DFT results

Q: What does r2SCAN+rVV10 give for the reaction [C7H17NO2Si]H* + MoO2Cl2 → [C7H17NO2Si]MoO2Cl* + HCl at a full inhibitor layer of (3-aminopropyl)triethoxysilane (bound by APTES + H* → SiC7H18NO2* + C2H6O; 1.4 per nm²) on amorphous SiO2 surface with an OH density of 4.1 nm⁻² (lateral cell area: 1.45 nm²) (remark: not checked against measurements; one patch of a glass that a learned potential made; the slab has a lower form)?
A: The ΔE‡ relative to the separated reactants is 0.36 eV, the activation energy from the adsorbed state is 1.36 eV, the ΔE, separated reactants → adsorbed products is -0.06 eV and the overall energy change of reaction from isolated reactants to isolated products is 0.35 eV.